DFT results

## Pd₂Ni₂GeTa (#99)
rSCAN results
density of states within about 0.2 eV of the Fermi energy: 0.376 states/eV per atom